DFT results

gas-phase ligand exchange GeCl4 + Al(N(CH3)2)3 → GeCl3N(CH3)2 + Al(N(CH3)2)2Cl
functional: transition-state theory with Eckart tunneling on r2SCAN-D4//ωB97X-D3(BJ)
remark: not checked against measurements; overstated, as the saddle lies below the reactants
log10 of the high-pressure-limit rate constant (cm³ molecule⁻¹ s⁻¹) at 100 °C: -15.4
log10 of the high-pressure-limit rate constant (cm³ molecule⁻¹ s⁻¹) at 200 °C: -15.3
log10 of the high-pressure-limit rate constant (cm³ molecule⁻¹ s⁻¹) at 300 °C: -15.3
log10 of the high-pressure-limit rate constant (cm³ molecule⁻¹ s⁻¹) at 400 °C: -15.2

gas-phase conversion of SiCl(CH3)3 to SiCl(CH3)2(OCH3) via protonolysis by CH3OH with release of CH4
functional: transition-state theory with Eckart tunneling on PW6B95-D3(BJ)//ωB97X-D3(BJ)
remark: the same calculation in ωB97M-V missed its lab check on rates
log10 of the high-pressure-limit rate constant (cm³ molecule⁻¹ s⁻¹) at 100 °C: -36.3
log10 of the high-pressure-limit rate constant (cm³ molecule⁻¹ s⁻¹) at 200 °C: -31.7
log10 of the high-pressure-limit rate constant (cm³ molecule⁻¹ s⁻¹) at 300 °C: -28.7
log10 of the high-pressure-limit rate constant (cm³ molecule⁻¹ s⁻¹) at 400 °C: -26.6

gas-phase reaction WCl5 + SiF(OH)(OSiH3)2 → W(OSiF(OSiH3)2)Cl4 + HCl, second reactant: a molecular model of a silanol beside a fluoride; surface modeled: silica
functional: transition-state theory with Eckart tunneling on r2SCAN-D4//ωB97X-D3(BJ)
remark: not checked against measurements; overstated, as the saddle lies below the reactants; strong spin-orbit coupling is left out
log10 of the high-pressure-limit rate constant (cm³ molecule⁻¹ s⁻¹) at 100 °C: -15.8
log10 of the high-pressure-limit rate constant (cm³ molecule⁻¹ s⁻¹) at 200 °C: -16.0
log10 of the high-pressure-limit rate constant (cm³ molecule⁻¹ s⁻¹) at 300 °C: -16.1
log10 of the high-pressure-limit rate constant (cm³ molecule⁻¹ s⁻¹) at 400 °C: -16.1

gas-phase ligand-exchange reaction NbF5 + SiH2Cl2 → NbHF4 + SiHCl2F
functional: transition-state theory with Eckart tunneling on ωB97M-V//ωB97X-D3(BJ)
remark: not checked against measurements
log10 of the high-pressure-limit rate constant (cm³ molecule⁻¹ s⁻¹) at 100 °C: -23.9
log10 of the high-pressure-limit rate constant (cm³ molecule⁻¹ s⁻¹) at 200 °C: -22.0
log10 of the high-pressure-limit rate constant (cm³ molecule⁻¹ s⁻¹) at 300 °C: -20.8
log10 of the high-pressure-limit rate constant (cm³ molecule⁻¹ s⁻¹) at 400 °C: -19.8